(101)-oriented alpha-cristobalite SiO₂ with 4.9 Q3 Si-OH surface sites per nm², band of the antisymmetric N-C stretch of CH3 bonded to N (mixed with the rock of CH3 bonded to N; the 2nd highest in wavenumber of 3 such; one mode per cell) at the reacting site after the step Hf-O-H* + SiH(NMe2)3 → Hf-O-SiH(NMe2)2* + HNMe2 (earlier: HfCl4 binds at O-H and loses Cl as HCl, then H2O replaces the grafted group's Cl with OH, releasing HCl (three times)), in-plane cell area of 1.6 nm² by r2SCAN+rVV10 (remark: not checked against measurements; the product may have lower forms) -> IR intensity per cell with the field normal to the surface 14 km/mol